Calculated properties

Q: What does PBE give for NiMo [P-6m2] (fixed NiFe cell)?
A: The net spin moment is 0.0 Bohr magnetons per atom.

Task: estimate the WC result for VWO5 [Pmn21] (+2.4% biaxial strain in the (001) plane).
Answer: net spin moment 0.1 Bohr magnetons per atom

Q: What does PBEsol give for WMn3Co4P4 [Pm]?
A: The net spin moment is 0.8 Bohr magnetons per atom.

Q: What does r2SCAN give for Sr2FeSi2O7 [P-42_1m]?
A: The net spin moment is 0.0 Bohr magnetons per atom.

Task: estimate the vdW-DF-cx result for FeTaSe4 [P-6m2] (spins ferromagnetic).
Answer: net spin moment 0.3 Bohr magnetons per atom

Q: What does PBE give for Cu2FeGeS4 [I-42m] (+1.6% uniaxial strain along [001]) (remark: not the ground state)?
A: The net spin moment is 0.5 Bohr magnetons per atom.

Q: What does PBE give for IrCo2NiAl4 [Pmmm] (biaxial ε_∥ = -1.5%, (001) plane)?
A: The net spin moment is 0.1 Bohr magnetons per atom.

Q: What does LDA give for ReSn2S6 [P-3m1]?
A: The net spin moment is 0.1 Bohr magnetons per atom.

Measurements on unstrained Ni2MnSn (Fm-3m) find a saturation moment per atom of 1.02 μB.
Q: What does LDA give for full-Heusler Ni2MnSn (biaxial ε_∥ = +0.8%, (111) plane)?
A: The net spin moment is 0.9 Bohr magnetons per atom.

Q: What does vdW-DF2 give for double perovskite LiLa2RuO6 ((010) biaxial strain, ε_∥ = -2.25%, ε_⊥ = 0)?
A: The net spin moment is 0.3 Bohr magnetons per atom.

Q: What does r2SCAN give for ε-Ag2V4O11?
A: The net spin moment is 0.0 Bohr magnetons per atom.

Task: estimate the PBEsol result for σ-Ni2P2O7 [P2_1/c] (biaxial ε_∥ = +1%, (001) plane) (remark: not the ground state).
Answer: net spin moment 0.4 Bohr magnetons per atom

Q: What does PBE give for Cu2FeSnS4 [Fmm2] (+3% biaxial strain in the (001) plane, other dimensions held)?
A: The net spin moment is 0.0 Bohr magnetons per atom.

As measured, Ni (Fm-3m) at ambient pressure has a saturation moment per atom of 0.606 μB (at absolute zero).
Task: estimate the WC result for Ni [I4/mmm] (pressure: 8 GPa).
Answer: net spin moment 0.6 Bohr magnetons per atom

Task: estimate the PBE result for Pt3PdFe3 [R3] (fixed Co3PdFe3 cell).
Answer: net spin moment 1.2 Bohr magnetons per atom

Q: What does PBE+U give for NiF2 [P42/mnm] (on the lattice of VF2)?
A: The net spin moment is 0.7 Bohr magnetons per atom.

Task: estimate the LDA result for MnFe5Se6 [P-3m1].
Answer: net spin moment 0.2 Bohr magnetons per atom

Q: What does PBE give for Sr2TiRuO6 [I4/m] (biaxial ε_∥ = -1.2%, (100) plane) (remark: doubtful)?
A: The net spin moment is 0.2 Bohr magnetons per atom.

Task: estimate the r2SCAN result for PtFeNi6 [Cmmm].
Answer: net spin moment 1.0 Bohr magnetons per atom

Task: estimate the PBE+D3(BJ) result for TiPt3SSe7 [P3m1] ((11-20) biaxial strain, ε_∥ = +2.4%, ε_⊥ = 0).
Answer: net spin moment 0.0 Bohr magnetons per atom

Task: estimate the LDA result for ZrTiCu2 [Cm] (-0.5% uniaxial strain along [001]).
Answer: net spin moment 0.0 Bohr magnetons per atom

Task: estimate the r2SCAN result for ZnMnSeTe [R-3m] (magnetic ordering: ferromagnetic).
Answer: net spin moment 1.1 Bohr magnetons per atom

Q: What does PBE+U give for Co3Fe2O6 [Pnnm]?
A: The net spin moment is 0.0 Bohr magnetons per atom.

Task: estimate the PBE result for ScCuMn2S4 [P4/mmm] (pressure: 8 GPa).
Answer: net spin moment 0.3 Bohr magnetons per atom